NaCoZrSe3 in P21/m by DFT (r2SCAN) → magnetic moment 0.00 Bohr magnetons per atom
RuSr₂KO₅ in Immm by DFT (r2SCAN) → magnetic moment 0.00 Bohr magnetons per atom
CoNi7 in P-6m2 by DFT (r2SCAN) → magnetic moment 0.88 Bohr magnetons per atom
Al₃Y₂ in Immm by DFT (r2SCAN) → magnetic moment 0.19 Bohr magnetons per atom